DFT results

Calculations on La₂Si₂O₇ (Fd-3m) ([001] axis strained uniaxially by -0.8%) with HSE06 hybrid DFT yield a calculated VBM–CBM gap of 5.5 eV.
Measurements on LiInSe2 (Pna21) find a band gap of 2.85 eV. With B3PW91, we obtain for LiInSe₂ (P-4m2) a calculated VBM–CBM gap of 2.4 eV.
With rSCAN, we obtain for WMoO6 (P4mm) (-0.75% biaxial strain in the (001) plane) a calculated VBM–CBM gap of 0.3 eV.
Calculations on Cd3HgS4 (Pm) with RPBE+D3(BJ) yield a calculated VBM–CBM gap of 0.7 eV.
Experimentally, unstrained Al2O3 (α, R-3c) has a band gap of 8.8 eV (direct). Calculations on alpha-Al₂O₃ (-3.6% equibiaxial strain in (0001), other strain components zero) with GW (G₀W₀@PBE) yield a calculated VBM–CBM gap of 9.6 eV.
With HSE06 hybrid DFT, we obtain for SnSiGe2 (P-4m2) (remark: doubtful: the step to a band edge, which was taken from another method's bands, may not hold here) a calculated VBM–CBM gap of 0.6 eV.
With HSEsol, we obtain for TiSi₂O₆ (C2) a calculated VBM–CBM gap of 5.9 eV.
Calculations on hexagonal-diamond Ge with HSE06 hybrid DFT yield a calculated VBM–CBM gap of 0.4 eV.